Simulation summary

We ran optB88-vdW//rev-vdW-DF2 on the MoBr₄* + SiCl₃* → MoBr₃* + SiBrCl₃* step on the (110) surface of Mo₅Si₃ with Si termination (remark: this method puts whole depositions too far uphill) and found that its reaction energy (each species adsorbed separately) is -0.37 eV. When 2H-MoS2 (P63/mmc) with Ge on 2.08% of the S sites (7.7×10²⁰ cm⁻³) (bulk layered crystal, periodic array of neutral dopants, at the undoped r2SCAN+rVV10 lattice, no spin-orbit coupling) is calculated with LAK on r2SCAN+rVV10 geometries (remark: not checked against measurements), the shift of the conduction band edge on doping (aligned at the host's cores) is 0.010 eV, the spectral weight kept by the conduction band edge is 94 % and the share of the conduction band edge on Ge is 0.2 %. When the etch step (*N)(*O)2Si(OH) + H2O(g) → (*N)(*O)Si(OH)2 + *OH (H2O breaking the Si-O back bond, with a neighbouring group of the surface as the proton's relay) on amorphous Si₂N₂O with 1.7 × 10¹⁴ NH₂/cm², 3.4 × 10¹⁴ OH/cm² and 3.4 × 10¹⁴ NH/cm² (Si center with bond distances of 1.62, 1.63 and 1.63 Å to O and 1.71 Å to N before reaction, 1.63 Å bond cleaved, 1.18 nm² simulation cell) is calculated with HSE06-D3(BJ)//r2SCAN+rVV10 (remark: one patch of a glass that a learned potential made; one site of one small amorphous model; the surface is metastable, as it has a lower form), the calculated gap of the thin slab with its surface states (before the step) is 5.24 eV, the highest occupied level of the slab (before the step, relative to vacuum) is -6.43 eV and the lowest unoccupied level of the slab (before the step, relative to vacuum) is -1.19 eV. When an In atom (bonded to 4 O; 3.25 Å from the defect) at an O vacancy holding one H (charge -1; as H on metal; the missing O was bonded to 1 In, 1 Ga and 2 Zn; nearest metals Ga at 1.9 Å, Zn at 2.1 Å, In at 2.4 Å, Zn at 2.6 Å and In at 3.3 Å) in amorphous InGaZnO_x (In/Ga/Zn molar ratio 1/1/4) is calculated with r2SCAN (remark: such values missed their lab check, which had only other elements; a learned potential made the glass; it may ionize in a larger cell; metals trap two of the electrons, and in HSE06 such forms are almost never as stable as charge +1; the sign means little, as η is near 1), the quadrupole coupling C_Q of ¹¹⁵In is 111 MHz and the field-gradient asymmetry η is 0.92. When SiH₃SiH₂ adsorbed on the Si-terminated Mo₃Si(110) surface pre-covered by 5.9 O nm⁻² (simulation cell of 1.35 nm² in the surface plane) is calculated with optB88-vdW//rev-vdW-DF2 (remark: the same calculation in rev-vdW-DF2 missed its lab check on clean surfaces; the layer rearranges into a higher form than its reference, and a lower one may exist; an adsorbate has partly split), the formation energy (against SiH4(g) and H2(g)) is -1.35 eV and the change in adsorption energy from the clean surface (positive if weaker) is 0.30 eV. We ran ωB97M-V//ωB97X-D3(BJ) on the product complex of the gas-phase ligand exchange InH2(CH3) + BH3 → InH3 + BH2CH3 (singlet) (remark: not checked against measurements) and found that its enthalpy at 298 K relative to the separated reactants is -135.8 kJ/mol. When the gas-phase dissociation Te(NH2)(OtBu) → Te(NH2) + OtBu is calculated with r2SCAN-D4//ωB97X-D3(BJ) (remark: not checked against measurements), the bond dissociation energy at 0 K is 2.21 eV. When O-vacancy defect near the interface between GeO₂ and Ge(110) (d = 4.4 Å from interface 1 into a-GeO₂, local coordination 2 × Ge) is calculated with HSE06 (remark: one site in one model; one charge is only metastable; this method missed its lab check), the transition level above valence band of Ge (+2/0) is -0.52 eV, the transition level below conduction band of Ge (+2/0) is 1.19 eV, the transition level above valence band of amorphous GeO2 (+2/0) is 2.75 eV, the transition level below conduction band of amorphous GeO2 (+2/0) is 2.44 eV, the transition level above valence band of Ge (+1/0) is -1.14 eV and the transition level below conduction band of Ge (+1/0) is 1.81 eV. We ran r2SCAN+rVV10//rev-vdW-DF2 on the bond-breaking step HCHO* → HCO* + hydrogen adatom on ruthenium (0001) with a preadsorbed PF₃ density of 2.9 nm⁻² (simulation cell of 1.02 nm² in the surface plane) (remark: not checked against measurements) and found that its reaction energy (each species adsorbed separately) is -0.40 eV. We ran r2SCAN on an O atom (bonded to 3 In; 3.23 Å from the defect) at an O vacancy (charge 0; the missing O was bonded to 4 In; nearest metals In at 1.8 Å, In at 2.0 Å, In at 2.4 Å, In at 2.7 Å and In at 3.6 Å) in amorphous InGaZnO_x (In/Ga/Zn molar ratio 4/1/1) (remark: not checked against measurements; a learned potential made the glass; it may ionize in a larger cell; with the core hole its sign may differ) and found that its initial-state O 1s binding-energy shift (relative to its element's mean in the defect-free film) is 0.06 eV and its initial-state O 1s binding-energy shift (relative to the same atom without the defect) is -0.01 eV. When the (3 -1 1) surface plane of Co (space group Fm-3m, cubic) (unreconstructed (100) vicinal) is calculated with RPBE on rescaled PBEsol geometries (remark: not checked against measurements), the surface energy is 2.23 J/m². When Ga on Ti's site in rhombohedral BaTiO3 (space group R3m) is calculated with r2SCAN with HSE06 band edges + a polaron self-interaction correction (remark: a charge may not be stable; the host's gap is unsure; the carriers probably lie mostly on the host's atoms; this method missed its lab check), the transition level above valence band (+1/0) is 0.50 eV and the transition level below conduction band (+1/0) is 3.46 eV. We ran RPBE on V_O near the SiO₂/Si₀.₇₅Ge₀.₂₅(001) interface, Si₀.₇₅Ge₀.₂₅ strained to Si (0.9 Å into the Si0.75Ge0.25 from interface 1, total charge 0, reaction: Si-Si + H2O → Si-OH + H-Si) (remark: one path at one site in one model; the bonds that change differ from those named; not checked against measurements) and found that its energy of the transition state relative to the neutral site alone and H2O in the gas is 1.06 eV and its energy of the final state relative to the neutral site alone and H2O in the gas is -0.24 eV. When a CoAl(110)/FE-ZrO₂(001) (Pca2_1)/CoAl(110) junction at zero bias (short circuit) (8 cation planes thick, CsCl-type CoAl strained to fit the film, abrupt single-domain model, polarization counted from cubic fluorite, polarized from bottom to top, with one O moved from the film's outermost layer into the electrode at the top interface, one per 80 Å², neutral cell, planes counted from the interface that the polarization points away from) is calculated with r2SCAN+rVV10 (remark: not checked against measurements; the electrode is strained by up to 6.5%), the density of states at the Fermi level in cation plane 7 is 0.0050 per eV per cation and the density of states at the Fermi level in cation plane 8 is 0.070 per eV per cation. When an O atom (bonded to 3 Al at 1.76 to 1.86 Å; 3.3 Å from the defect's centre; 1.7 Å into the amorphous Al2O3 from the interface) at a Ga dangling bond (backed by three As) with added F (charge 0; 0.6 Å into the In0.5Ga0.5As from the interface) in a stack of (110) In₀.₅Ga₀.₅As capped with Al₂O₃ is calculated with PBEsol ΔSCF on HSE06 geometries (remark: atoms' shifts narrowly missed their lab check; one small model of the interface; the alloy is an ordered stand-in), the core-level O 1s binding-energy shift (relative to the mean line inside the amorphous Al2O3 without the defect) is -0.72 eV, the initial-state part of the O 1s shift (relative to the mean line inside the amorphous Al2O3 without the defect) is -0.35 eV and the final-state (screening) part of the O 1s shift (relative to the mean line inside the amorphous Al2O3 without the defect) is -0.37 eV. When S on O's site in HfZrO4 (space group Pc) (on the O site with 2 Hf + 1 Zr neighbours at a mean 2.11 Å, net spin 1 μB at charge +1 and 0 μB at charge 0) is calculated with DD-r2SCAN (remark: one charge is never the lowest (negative U); the host also self-traps holes; such values missed their lab check), the emission width at 0 K (hole capture at charge 0) is 0.47 eV. When solid Zn4(C5H9O2)4(Et)4 (C5H9O2 has SMILES [O-]CC1CCCO1) (molecular crystal, space group I41/a, Z = 2 in the primitive cell) is calculated with PBE0-D4//rev-vdW-DF2 (remark: the same calculation in rev-vdW-DF2 missed its lab check on differences between like compounds; melting and decomposition are ignored; this method overstates metal-organics' vapor pressures, on average over tenfold), the log10 of the vapor pressure in Pa (25 °C) is -7.1, the log10 of the vapor pressure in Pa (175 °C) is 1.6, the log10 of the vapor pressure in Pa (225 °C) is 3.4, the log10 of the vapor pressure in Pa (275 °C) is 4.9 and the sublimation temperature at a vapor pressure of 1 Torr is 461 K. When Cu on Ga's site next to interstitial H in zinc-blende GaAs (space group F-43m) (charge -1, atom: As with 1 Cu at 2.32 Å and 3 Ga at 2.42 Å, 2.3 Å from the defect) is calculated with HSE06 ΔSCF on r2SCAN geometries (remark: such values missed their lab check; one k-point can split like atoms by about 0.3 eV), the core-level As 3d binding-energy shift (relative to the perfect crystal) is -0.70 eV. We ran RPBE//rev-vdW-DF2 on the reaction cyclo[CH2CH2CH2CH2CH2]* → cyclo[CH2CH2CH2CH2CH]* + H* on Si/Ti-terminated Ti5Si3(0001) (remark: not checked against measurements; the program warned about an electronic state) and found that its reaction energy (each species adsorbed separately) is -1.78 eV. When H interstitial in amorphous In-Ti-O (In:Ti = 5:1) (H bound to a pair of In atoms at distances of 1.82 and 1.93 Å, q = -1, no O closer to H than the one at 2.63 Å) is calculated with r2SCAN (remark: a learned potential made the glass; this method's wavenumbers just missed their lab check), the highest harmonic wavenumber of H is 1701 cm-1 and the Bader charge of H is -0.44 e. We ran LAK on r2SCAN geometries on a Ga atom (bonded to 5 O; 3.73 Å from the defect) at interstitial H (charge +1; as a hydroxyl; nearest metals Ga at 2.3 Å, Ga at 2.6 Å, Ga at 2.7 Å, Ga at 2.7 Å and Ga at 2.9 Å) in a-Ga₂O₃ (remark: such values missed their lab check; a learned potential made the glass) and found that its quadrupole coupling C_Q of ⁷¹Ga is -11.8 MHz. When the etch reaction CaO(s) + 2 HCl(g) + 2 NH3(g) → CaCl2(NH3)2(g) + H2O(g) of bulk CaO (space group Fm-3m) is calculated with HSE06-D3(BJ)//r2SCAN+rVV10 (remark: only r2SCAN+rVV10 has a lab check's verdict), the overall reaction energy per atom removed is -1.01 eV. When (001)-oriented polar orthorhombic Hf₀.₅Zr₀.₅O₂ (space group Pca2_1) between short-circuited (110)-oriented tungsten electrodes (8 cation planes thick, ordered alloy, bcc W strained to fit the film, abrupt single-domain model, polarization counted from cubic fluorite, with Ti in place of the metal of the electrode's first plane at its top interface, polarized toward the top interface, planes counted from the interface that the polarization points away from) is calculated with r2SCAN+rVV10 (remark: not checked against measurements), the density of states at the Fermi level in cation plane 7 is 0.11 per eV per cation and the density of states at the Fermi level in cation plane 8 is 0.45 per eV per cation. When WC (tungsten carbide) (space group P-6m2, hexagonal) (WC-type crystal, 1D strain normal to (10-10), transverse cell dimensions held constant) is calculated with r2SCAN, the volume change (at 18% tensile strain) is 18.0 %, the volume change (at 21% tensile strain) is 21.0 %, the volume change (at 24% tensile strain) is 24.0 % and the volume change (at 27% tensile strain) is 27.0 %. When (001)-oriented polar orthorhombic HfO₂ (space group Pca2_1) between short-circuited (110)-oriented tungsten electrodes (8 cation planes thick, bcc W strained to fit the film, abrupt single-domain model, polarization counted from cubic fluorite, with 1/2 O added and 1/2 H added for each outermost cation at its top interface, polarized toward the top interface, planes counted from the interface that the polarization points away from) is calculated with r2SCAN+rVV10 (remark: not checked against measurements), the mean cation Bader charge in cation plane 7 is 2.65 e and the mean cation Bader charge in cation plane 8 is 2.49 e. When HCO adsorbed on Si-terminated ZrSi2(021) (axes c < a < b) is calculated with r2SCAN+rVV10//rev-vdW-DF2 (remark: the same calculation in rev-vdW-DF2 missed its lab check), the formation energy (against CH4(g), H2O(g) and H2(g)) is 1.35 eV. When polar orthorhombic Hf₀.₇₅Zr₀.₂₅O₂ (space group 29) with cation-site Ca at 6.25% and compensating O vacancies on 3.12% of the O sublattice (0 GPa, Hf₂₃Zr₇Ca₂O₆₂ quasirandom supercell, single configuration) is calculated with r2SCAN+rVV10, the volume per cation site is 33.63 Å³ and the mean polar displacement of the anions from their fluorite sites is 0.267 Å. We ran PBEsol ΔSCF on r2SCAN+rVV10 geometries on an O atom (in C5HF6O2; bonded to C, and to Ti of the surface; one of 2 alike) of reacted hexafluoroacetylacetone (enol) (split into C5HF6O2 (on Ti) and H (on O)) on bare (110)-oriented surface of rutile-structured TiO₂ (adsorbed at an areal density of 0.87/nm²) (remark: its lab check passed, but had no case like this; other products may be lower) and found that its core-level O 1s binding energy (from the vacuum level of the adsorbate-free surface, calibrated to one measured line) is 537.74 eV and its core-level O 1s binding-energy shift (relative to the substrate's own line) is 1.62 eV. When SiH₃CH₃ on Co/Si-terminated CoSi(100) with 8.5 preadsorbed Cl atoms/nm² (simulation cell of 1.17 nm² in the surface plane) is calculated with RPBE//rev-vdW-DF2 (remark: the same calculation in rev-vdW-DF2 missed its lab check on clean surfaces; the surface itself rearranges), the adsorption energy (negative if bound) is 0.15 eV. We ran RPBE on the Mo monomer on Al(111) with a quarter of the first-layer atoms replaced by Ta (remark: the same calculation in r2SCAN+rVV10 missed its lab check on metal adatoms; the added element's arrangement is assumed) and found that its adsorption energy from the free atom (negative if bound) is -2.973 eV. When a C atom occupying a N lattice site next to a Zr atom occupying an Al lattice site (C_N–Zr_Al) in w-AlN (charge +1, spin 1/2, about C3v symmetry, nucleus: Al with 4 N at 1.89 Å, 4.26 Å from the atom with the most spin, mean of 6 alike) is calculated with HSE06 (remark: the isotropic part lacks core polarization), the principal ²⁷Al hyperfine value (smallest in size) is -0.27 MHz, the principal ²⁷Al hyperfine value (middle in size) is -0.56 MHz and the principal ²⁷Al hyperfine value (largest in size) is 1.19 MHz. We ran ωB97M-V//r2SCAN+rVV10 on the reaction SiCl4(g) + H* → SiCl3* + HCl(g) (exchange with a surface group; the two bonds swap partners) at a surface Si atom on H-terminated Si(001)-(2×1) (2.36 nm² slab cell) (remark: not checked against measurements) and found that its adsorption energy before reaction (negative if bound) is -0.38 eV, its reaction energy (from the separated reactants to the separated products) is 0.41 eV, its reaction energy (from the separated reactants to the adsorbed products, before desorption) is 0.24 eV and its desorption energy of the gaseous product is 0.17 eV.